trigonal calcium zinc nitride (CaZn<sub>2</sub>N<sub>2</sub>) (P-3m1, trigonal) / AFQMC on cohesion (with the RPA's size correction) / E<sub>coh</sub> (AFQMC): 3.40 eV per atom / relative correlation contribution to the cohesive energy: 56.3 %